Calculated properties

CeVO4 (I41/amd) by r²SCAN+U => shear modulus of elasticity 37 GPa, Young's modulus (Y) 101 GPa
Ti2WB6 (P6/mmm) by r²SCAN => shear modulus of elasticity 245.6 GPa, Young's modulus (Y) 575 GPa
NaRh6Si4 (P-6m2) by r²SCAN => shear modulus of elasticity 85 GPa, Young's modulus (Y) 224 GPa
NbW5B4 (Pmm2), spin polarisation off by r²SCAN => shear modulus of elasticity 202 GPa, Young's modulus (Y) 504 GPa
natisite-type Li2TiSiO5 by r²SCAN => shear modulus of elasticity 68.6 GPa, Young's modulus (Y) 171 GPa
Cu2FeS6 (Pnnm) by GGA-PBE => shear modulus of elasticity 38 GPa, Young's modulus (Y) 101 GPa
Ta3Ir (Pm-3n) by r²SCAN => shear modulus of elasticity 136 GPa, Young's modulus (Y) 348 GPa
GaTeCl (Pnnm) by r²SCAN+rVV10 => shear modulus of elasticity 15 GPa, Young's modulus (Y) 38 GPa
A15 V3Sn (Pm-3n) by GGA-PBE => shear modulus of elasticity 15 GPa, Young's modulus (Y) 44 GPa
V6WOs (P4/mmm) by r²SCAN => shear modulus of elasticity 65.5 GPa, Young's modulus (Y) 180 GPa
C15 ScAl2 (Fd-3m) by GGA-PBE => shear modulus of elasticity 70 GPa, Young's modulus (Y) 165 GPa
Zr6RuPd2 (I4/mcm) by r²SCAN => shear modulus of elasticity 12 GPa, Young's modulus (Y) 35 GPa
PdAu (Pm-3m) by r²SCAN => shear modulus of elasticity 33 GPa, Young's modulus (Y) 93 GPa
MnP-type ZrTe by GGA-PBE => shear modulus of elasticity 46 GPa, Young's modulus (Y) 117 GPa
BaB2O4 (C2) by r²SCAN => shear modulus of elasticity 29 GPa, Young's modulus (Y) 76 GPa [lab value: BaB2O4 (β, R3): Young's modulus = 30 GPa; BaB2O4 (phase not stated): shear modulus = 11 GPa]
HoN (Fm-3m) by GGA-PBE => shear modulus of elasticity 129 GPa, Young's modulus (Y) 307 GPa